Computed values

Compound & Symmetry & Method & Remark & Result \\
\hline
TmAcWO6 & P312 & r2SCAN shifted to the HSE06 gap & 4f levels left out & direct optical absorption onset E_onset at 1 μm⁻¹ 5.01 eV; calculated absorption onset relative to the band gap 0.31 eV; direct optical absorption onset E_onset at 10 μm⁻¹ 5.26 eV; coefficient of direct absorption for 589 nm light 0.00 per μm; photovoltaic efficiency limit of a 0.5 μm film from direct optical transitions 0.0 % \\
AgPS3 & P42/mnm & r2SCAN+rVV10 & - & bulk/shear modulus ratio 6.24; longitudinal elastic wave velocity (vl) 2.76 km/s; transverse speed of sound 1.00 km/s; mean sound speed 1.14 km/s; Debye temperature 119 K; theoretical minimum κL 0.33 W m-1 K-1 \\